Calculated properties

With r²SCAN, we obtain for AgAu$_{5}$Zn$_{6}$ (space group Cmmm, #65) a reflectance (450 nm) of 66 %, a reflectance (550 nm) of 65 %, a reflectance (633 nm) of 73 % and a reflectance (650 nm) of 75 %.
With r²SCAN, we obtain for Sr$_{2}$Pt$_{2}$Zn (space group Immm, #71) a reflectance (450 nm) of 41 %, a reflectance (550 nm) of 42 %, a reflectance (633 nm) of 41 % and a reflectance (650 nm) of 44 %.
With r²SCAN, we obtain for Ca$_{2}$AuZn$_{2}$As$_{3}$ (space group P6$_{3}$/mmc, #194) a reflectance (450 nm) of 45 %, a reflectance (550 nm) of 43 %, a reflectance (633 nm) of 37 % and a reflectance (650 nm) of 36 %.
Calculations on Ca6Ir7Al16 (space group Fm-3m) with r²SCAN yield a reflectance (450 nm) of 28 %, a reflectance (550 nm) of 51 %, a reflectance (633 nm) of 55 % and a reflectance (650 nm) of 55 %.
With r²SCAN, we obtain for Hf3Pt12In (space group P4/mmm) a reflectance (450 nm) of 60 %, a reflectance (550 nm) of 58 %, a reflectance (633 nm) of 62 % and a reflectance (650 nm) of 62 %.
Calculations on V2CrSi (space group Ama2) with r²SCAN yield a reflectance (450 nm) of 61 %, a reflectance (550 nm) of 61 %, a reflectance (633 nm) of 62 % and a reflectance (650 nm) of 62 %.
With r2SCAN+rVV10, we obtain for 1T-TaS$_{2}$ (space group P-3m1, #164) a reflectance (450 nm) of 25 %, a reflectance (550 nm) of 42 %, a reflectance (633 nm) of 45 % and a reflectance (650 nm) of 44 %.
Calculations on La$_{2}$PdAu (space group P2$_{1}$/m, #11) with r²SCAN yield a reflectance (450 nm) of 41 %, a reflectance (550 nm) of 46 %, a reflectance (633 nm) of 53 % and a reflectance (650 nm) of 54 %.